PBE+U run on NaCrF3 (space group #63) finished: largest local spin magnetic moment μ_spin = 3.618 μ_B
LAK run on VBr3, atomically thin sheet, +1% in-plane biaxial strain finished: largest local spin magnetic moment μ_spin = 1.883 μ_B
DFT-r2SCAN run on CaMnF4 (space group #140), (001) in-plane biaxial strain of -1.2% finished: largest local spin magnetic moment μ_spin = 4.223 μ_B
DFT-HSE06 run on Li2VSe2 (space group #115), magnetic moments reversed on every other (110) plane finished: largest local spin magnetic moment μ_spin = 2.452 μ_B